Computed values

InGaN2 in R3m, No. 160 by PET-OMAD-S (machine-learned potential) -> cell volume per atom 13.4 Å³ per atom
antimonselite (Sb2Se3), biaxial ε∥ = -3%, (010) plane by SevenNet-0+D3(BJ) (machine-learned potential) -> strain energy 6.141 meV per atom, average in-plane stress (σxx + σyy)/2 (tensile > 0) -1.339 GPa
WCu2Al in P4/mmm, No. 123 by TM -> density of states within about 0.2 eV of the Fermi energy 0.249 states/eV per atom, avg. Fermi velocity vF 6.866 10⁵ m/s
Sr2AgCd in Amm2, No. 38, lattice fixed to that of Sr2AgZn by MN15-L -> computed band gap 0.00 eV
IrRhZnGa in F-43m, No. 216 by vdW-DF2 -> lowest ω_opt(Γ) (< 0 if imaginary) 121.2 cm^-1
BaCu2B2 in I4/mmm, No. 139 by AM05 -> computed band gap 0.00 eV
Pd4Ni in I4/mmm, +1% uniaxial strain along [110] by PBEsol+DMFT -> long-time d-shell moment in the paramagnet (maximum over sites) 0.666 Bohr magnetons, largest instantaneous d-shell moment m_inst 1.074 Bohr magnetons, QP mass enhancement 1.615
BeZn2SeTe2 in P63mc by DFT (LDA) -> average electron effective mass 0.13 m₀